Calculated properties

| Formula | Case | Functional | V-S distance (center to ligand) [Å] | Smallest S-V-S angle [degrees] | Largest S-V-S angle [degrees] |
|---|---|---|---|---|---|
| gaseous V(SMe)4 | name: tetrakis(methanethiolato)vanadium | ωB97X-D3(BJ) | 2.190 | 109 | 110 |